Compound  Space group  Functional  ΔH_f [eV per atom]
KSiH3  R3m  r²SCAN  -0.2
RbZn4Sb3  P4/mmm  r2SCAN+rVV10  -0.2
CoFe2TiO6  R3  r2SCAN+U  -2.1
TlCu4S3  P4/mmm  HSE  -0.3
Ce3Co2B2N3  I4/mmm  r²SCAN  -1.2
MnFe2Co3  P-3m1  r²SCAN  -0.2
Na6Sb7S13  R-3  r2SCAN+rVV10  -0.7
Li2CoBr4  Cmmm  r2SCAN+U  -1.3
ZnWTeO6  I222  r²SCAN  -1.7
KNaV2O6  C2/c  GGA-PBE  -2.4
CaBe2Ge2-type SrPt2As2  -  GGA-PBE  -0.8
Rb3LuAs2O6  P-3m1  HSE  -2.0
ZnBeS2  I-42d  r²SCAN  -1.1
K2BaTiS4  I-42m  r2SCAN+rVV10  -1.8
ordered Ta0.8Nb0.2B  Cmcm  GGA-PBE  -0.8
NaSnP  P6_3mc  rev-vdW-DF2  -0.3